Q: What does DD-PBE0 on HSE06 geometries give for a F dopant on an O site paired with a Zn dopant on a Sn site in rutile SnO2 (space group P4_2/mnm) (charge 0, spin 1/2, about Cs symmetry, nucleus: Sn with 6 O at 2.03 to 2.09 Å, 4.8 Å from the atom with the most spin, mean of 2 alike) (remark: the isotropic part lacks core polarization)?
A: The isotropic component of the tin-119 hyperfine tensor is 13.0 MHz and the A_dip(¹¹⁹Sn) (A∥ = A_iso + 2A_dip) is -1.02 MHz.